First-principles data

Crystal; Case; Functional; Remark; b(⁹¹Zr) (axial hf coupling, A∥ = a + 2b) [MHz]
m-ZrO₂; N–Cl defect pair (N_O–Cl_O), charge +1, spin 1/2, on the O site with 3 Zr at a mean 2.09 Å and the O site with 3 Zr at a mean 2.09 Å, about C1 symmetry, nucleus: Zr with 5 O at 2.04 to 2.24 Å, 1 N at 2.16 Å and 1 Cl at 2.63 Å, 2.16 Å from the atom with the most spin; r2SCAN on HSE06 geometries; "this charge is never the stable one; the isotropic part lacks core polarization; in a test radical the isotropic part was over 25% off the all-electron value"; -0.69